r2SCAN+U predicts that MnFeIn4O8 (space group F-43m) (remark: the magnetic order is undecided) has a magnetization M of 0.07 μB per atom.
r2SCAN+U+rVV10 predicts that Mn(BF4)F2 (space group P-1) (remark: the magnetic order is undecided) has a magnetization M of 0.50 μB per atom.
PBE predicts that MgBeF₄ (space group I-4, #82) has a magnetization M of 0.00 μB per atom.
r2SCAN predicts that LiLaGe (space group P-62m, #189) has a magnetization M of 0.00 μB per atom.
PBE gives BaMn₂Ge₂ (space group I4/mmm, #139) a magnetization M of 0.00 μB per atom.
r2SCAN+rVV10 gives Sr₂NF (space group R-3m, #166) a magnetization M of 0.00 μB per atom.
r2SCAN predicts that Os₂HfAl (space group Fm-3m, #225) has a magnetization M of 0.00 μB per atom.
r2SCAN+rVV10 gives KIrSe2 (space group R-3m) a magnetization M of 0.00 μB per atom.
vdW-DF-cx predicts that KRhSnBr6 (space group P1) has a magnetization M of 0.00 μB per atom.
r2SCAN+rVV10 predicts that MnNb2S4 (space group Pc) has a magnetization M of 0.00 μB per atom.
PBE gives RbGeCl₃ (space group P2₁/m, #11) a magnetization M of 0.00 μB per atom.
r2SCAN gives LaPtBH (space group P4/nmm, #129) a magnetization M of 0.00 μB per atom.
r2SCAN+rVV10 gives Cs₂HgZnF₆ (space group P4/mmm, #123) a magnetization M of 0.00 μB per atom.
r2SCAN predicts that Be2(PO4)F (space group P21) has a magnetization M of 0.00 μB per atom.
PBE0 gives cubic BaZrO₃ a magnetization M of 0.00 μB per atom.
r2SCAN+U predicts that Ra₂VSi₂O₇Cl (space group P4bm, #100) has a magnetization M of 0.00 μB per atom.
r2SCAN gives NaRhO2 (space group Fd-3m) a magnetization M of 0.00 μB per atom.
r2SCAN gives LaRh₂Ga₃ (space group P6/mmm, #191) a magnetization M of 0.00 μB per atom.
r2SCAN+U predicts that SrCaMn2O6 (space group P21/m) has a magnetization M of 0.00 μB per atom.
PBE gives Pb₂(BO₃)I (space group P321, #150) a magnetization M of 0.00 μB per atom.
r2SCAN gives Mn₄SeS₃ (space group Imm2, #44) a magnetization M of 0.00 μB per atom.
r2SCAN+rVV10 gives LiCoN (space group Pnma) a magnetization M of 0.00 μB per atom.
r2SCAN+rVV10 gives AgRhSe₂ (space group R3m, #160) a magnetization M of 0.00 μB per atom.
r2SCAN+D4 gives PF₃ (space group P2₁3, #198) a magnetization M of 0.00 μB per atom.
r2SCAN+rVV10 predicts that CsCuS (space group P6₃/mmc, #194) has a magnetization M of 0.00 μB per atom.
HSE06 predicts that BaAgSeF (space group Cmme, #67) has a magnetization M of 0.00 μB per atom.
r2SCAN gives Ca₂MnVO₆ (space group P2₁/c, #14) a magnetization M of 0.20 μB per atom.
r2SCAN gives Sc2NiAs (space group Pnma) a magnetization M of 0.00 μB per atom.
PBE predicts that CsNaPb₃F₈ (space group Pm-3m, #221) has a magnetization M of 0.00 μB per atom.
PBE predicts that Ni₃Pt (space group I4/mmm, #139) has a magnetization M of 0.61 μB per atom. Experimentally, Ni0.75Pt0.25 (alloy) has a saturation moment per atom of 0.44 μB.
r2SCAN+U predicts that Cs₂CrVCl₆ (space group P4₂/mcm, #132) has a magnetization M of 0.10 μB per atom.
r2SCAN predicts that Co₃RuS₈ (space group R-3, #148) has a magnetization M of 0.25 μB per atom.